First-principles data

formula & case & theory & remark & ¹⁴N nuclear quadrupole coupling constant [MHz] & ∫(ρ↑ − ρ↓) dV over the atom's Voronoi cell [electrons] \\
\hline
β-Si$_3$N$_4$ & O$_{\mathrm{N}}$, charge -2, spin 1/2, on the N site with 3 Si at a mean 1.74 Å, about C1 symmetry, nucleus: N with 3 Si at 1.73 to 1.78 Å, 1.78 Å from the atom with the most spin & r2SCAN on HSE06 geometries & this charge is never the stable one & -2.10 & 0.060 \\